Simulation summary

Q: What does DFT (r2SCAN) give for FePd2Zn (P4/mmm)?
A: The free-carrier plasma energy without interband screening is 6.26 eV, the minimum unscreened ħω_p over polarizations is 5.85 eV, the plasmonic figure of merit −ε′/ε″ at 633 nm is 0.25, the solar-weighted absorptance of an optically thick sample is 36 %, the VLT (10 nm film) is 26 % and the bandwidth of hyperbolic dispersion is 0.00 eV.

Q: What does DFT (r2SCAN) give for Zr3GeP (Cmcm)?
A: The free-carrier plasma energy without interband screening is 2.59 eV, the minimum unscreened ħω_p over polarizations is 2.18 eV, the lowest plasmon energy ħω_pl is 17.85 eV, the solar-weighted absorptance of an optically thick sample is 47 %, the VLT (10 nm film) is 29 % and the bandwidth of hyperbolic dispersion is 0.00 eV.

Task: estimate the DFT (r2SCAN) result for Sr2CuAu6Sn (C2/m).
Answer: free-carrier plasma energy without interband screening 4.01 eV, minimum unscreened ħω_p over polarizations 2.83 eV, plasmonic figure of merit −ε′/ε″ at 633 nm 0.64, solar-weighted absorptance of an optically thick sample 34 %, VLT (10 nm film) 32 % and bandwidth of hyperbolic dispersion 0.00 eV

Task: estimate the DFT (r2SCAN) result for intermetallic Mg3PtBi (P2_1/m).
Answer: free-carrier plasma energy without interband screening 3.68 eV, minimum unscreened ħω_p over polarizations 2.13 eV, lowest plasmon energy ħω_pl 12.16 eV, solar-weighted absorptance of an optically thick sample 46 %, VLT (10 nm film) 18 % and bandwidth of hyperbolic dispersion 0.19 eV

Q: What does DFT (r2SCAN) give for Nb3As (niobium arsenide) (P4_2/n)?
A: The free-carrier plasma energy without interband screening is 1.95 eV, the lowest plasmon energy ħω_pl is 21.35 eV, the solar-weighted absorptance of an optically thick sample is 39 %, the VLT (10 nm film) is 18 %, the bandwidth of hyperbolic dispersion is 0.00 eV and the ⟨ε2^inter⟩ (800–2500 nm) is 53.

Q: What does DFT (r2SCAN) give for intermetallic RuIrZnGa (F-43m)?
A: The free-carrier plasma energy without interband screening is 6.96 eV, the lowest plasmon energy ħω_pl is 19.81 eV, the plasmonic figure of merit −ε′/ε″ at 633 nm is 0.20, the solar-weighted absorptance of an optically thick sample is 35 %, the VLT (10 nm film) is 44 % and the ⟨ε2^inter⟩ (800–2500 nm) is 13.

Task: estimate the DFT (r2SCAN) result for ErRh2Si2 (I4/mmm).
Answer: free-carrier plasma energy without interband screening 4.41 eV, minimum unscreened ħω_p over polarizations 3.81 eV, lowest plasmon energy ħω_pl 17.04 eV, plasmonic figure of merit −ε′/ε″ at 633 nm 0.16, solar-weighted absorptance of an optically thick sample 42 % and VLT (10 nm film) 28 %

Task: estimate the DFT (r2SCAN) result for intermetallic Y3Ga9Al2 (Immm).
Answer: free-carrier plasma energy without interband screening 4.40 eV, minimum unscreened ħω_p over polarizations 3.65 eV, lowest plasmon energy ħω_pl 14.31 eV, plasmonic figure of merit −ε′/ε″ at 633 nm 0.35, solar-weighted absorptance of an optically thick sample 30 % and VLT (10 nm film) 14 %

Task: estimate the DFT (r2SCAN) result for intermetallic SrPd4Zn6 (P-6m2).
Answer: free-carrier plasma energy without interband screening 6.00 eV, minimum unscreened ħω_p over polarizations 5.59 eV, lowest plasmon energy ħω_pl 11.52 eV, plasmonic figure of merit −ε′/ε″ at 633 nm 2.5, solar-weighted absorptance of an optically thick sample 21 % and VLT (10 nm film) 43 %

Q: What does DFT (r2SCAN) give for BaPdP (barium palladium phosphide) (P2_13)?
A: The free-carrier plasma energy without interband screening is 1.58 eV, the lowest plasmon energy ħω_pl is 10.28 eV, the solar-weighted absorptance of an optically thick sample is 57 %, the VLT (10 nm film) is 36 % and the ⟨ε2^inter⟩ (800–2500 nm) is 21.

Q: What does r²SCAN+rVV10 give for BiAlSe2 (bismuth aluminum selenide) (C2/c)?
A: The free-carrier plasma energy without interband screening is 4.27 eV, the minimum unscreened ħω_p over polarizations is 0.71 eV, the lowest plasmon energy ħω_pl is 17.39 eV, the solar-weighted absorptance of an optically thick sample is 52 %, the VLT (10 nm film) is 35 % and the bandwidth of hyperbolic dispersion is 1.25 eV.

Q: What does DFT (r2SCAN) give for intermetallic Ti3TaRh (C2/m)?
A: The free-carrier plasma energy without interband screening is 3.64 eV, the minimum unscreened ħω_p over polarizations is 2.46 eV, the lowest plasmon energy ħω_pl is 16.75 eV, the plasmonic figure of merit −ε′/ε″ at 633 nm is 0.19, the solar-weighted absorptance of an optically thick sample is 38 % and the VLT (10 nm film) is 20 %.

Task: estimate the DFT (r2SCAN) result for intermetallic NiIr3 (I4/mmm).
Answer: free-carrier plasma energy without interband screening 6.49 eV, minimum unscreened ħω_p over polarizations 4.76 eV, plasmonic figure of merit −ε′/ε″ at 633 nm 0.55, solar-weighted absorptance of an optically thick sample 24 %, VLT (10 nm film) 8 % and bandwidth of hyperbolic dispersion 0.00 eV

Task: estimate the DFT (r2SCAN) result for Sr2CuAu3Ga4 (P-4m2).
Answer: free-carrier plasma energy without interband screening 5.14 eV, minimum unscreened ħω_p over polarizations 3.95 eV, lowest plasmon energy ħω_pl 12.06 eV, plasmonic figure of merit −ε′/ε″ at 633 nm 0.69, solar-weighted absorptance of an optically thick sample 31 % and VLT (10 nm film) 27 %

Q: What does DFT (r2SCAN) give for intermetallic Sc2Pd9Cu (P4/mmm)?
A: The free-carrier plasma energy without interband screening is 3.93 eV, the minimum unscreened ħω_p over polarizations is 3.23 eV, the lowest plasmon energy ħω_pl is 8.82 eV, the solar-weighted absorptance of an optically thick sample is 40 %, the VLT (10 nm film) is 15 % and the bandwidth of hyperbolic dispersion is 0.00 eV.

Task: estimate the DFT (r2SCAN) result for intermetallic HfIn2 (Cmcm).
Answer: free-carrier plasma energy without interband screening 4.17 eV, minimum unscreened ħω_p over polarizations 3.75 eV, lowest plasmon energy ħω_pl 12.94 eV, solar-weighted absorptance of an optically thick sample 42 %, VLT (10 nm film) 18 % and bandwidth of hyperbolic dispersion 0.00 eV

Q: What does DFT (r2SCAN) give for BaSr2CaIn4 (R-3m)?
A: The free-carrier plasma energy without interband screening is 4.11 eV, the lowest plasmon energy ħω_pl is 9.84 eV, the plasmonic figure of merit −ε′/ε″ at 633 nm is 0.74, the solar-weighted absorptance of an optically thick sample is 34 %, the VLT (10 nm film) is 36 % and the bandwidth of hyperbolic dispersion is 0.00 eV.

Q: What does DFT (r2SCAN) give for LaAu2In4 (Pnma)?
A: The free-carrier plasma energy without interband screening is 3.21 eV, the minimum unscreened ħω_p over polarizations is 2.62 eV, the lowest plasmon energy ħω_pl is 11.72 eV, the plasmonic figure of merit −ε′/ε″ at 633 nm is 0.17, the solar-weighted absorptance of an optically thick sample is 36 % and the VLT (10 nm film) is 16 %.

Q: What does DFT (r2SCAN) give for Ag2AuSb (P4/mmm)?
A: The free-carrier plasma energy without interband screening is 7.70 eV, the minimum unscreened ħω_p over polarizations is 7.09 eV, the lowest plasmon energy ħω_pl is 11.12 eV, the plasmonic figure of merit −ε′/ε″ at 633 nm is 0.57, the solar-weighted absorptance of an optically thick sample is 28 % and the VLT (10 nm film) is 25 %.

Q: What does DFT (r2SCAN) give for YRh6P4 (P-6)?
A: The free-carrier plasma energy without interband screening is 2.13 eV, the minimum unscreened ħω_p over polarizations is 1.54 eV, the lowest plasmon energy ħω_pl is 21.54 eV, the solar-weighted absorptance of an optically thick sample is 49 %, the VLT (10 nm film) is 20 % and the bandwidth of hyperbolic dispersion is 0.00 eV.

Q: What does DFT (r2SCAN) give for intermetallic YbNiGa (Pnma)?
A: The free-carrier plasma energy without interband screening is 3.28 eV, the minimum unscreened ħω_p over polarizations is 2.37 eV, the lowest plasmon energy ħω_pl is 14.10 eV, the plasmonic figure of merit −ε′/ε″ at 633 nm is 0.24, the solar-weighted absorptance of an optically thick sample is 37 % and the VLT (10 nm film) is 26 %.

Q: What does DFT (r2SCAN) give for intermetallic VMo5Cr4 (P4/mmm)?
A: The free-carrier plasma energy without interband screening is 5.74 eV, the minimum unscreened ħω_p over polarizations is 5.29 eV, the lowest plasmon energy ħω_pl is 11.05 eV, the solar-weighted absorptance of an optically thick sample is 35 %, the VLT (10 nm film) is 12 % and the bandwidth of hyperbolic dispersion is 0.00 eV.

Task: estimate the DFT (r2SCAN) result for Sr3RhTi2O9 (P4/mmm).
Answer: free-carrier plasma energy without interband screening 2.08 eV, minimum unscreened ħω_p over polarizations 0.03 eV, lowest plasmon energy ħω_pl 0.98 eV, above-plasmon transparency window width 0.48 eV, solar-weighted absorptance of an optically thick sample 77 % and VLT (10 nm film) 80 %

Task: estimate the DFT (r2SCAN) result for intermetallic Zn2In3Ga4 (P-1).
Answer: free-carrier plasma energy without interband screening 7.50 eV, minimum unscreened ħω_p over polarizations 6.22 eV, lowest plasmon energy ħω_pl 12.09 eV, plasmonic figure of merit −ε′/ε″ at 633 nm 0.72, solar-weighted absorptance of an optically thick sample 20 % and VLT (10 nm film) 10 %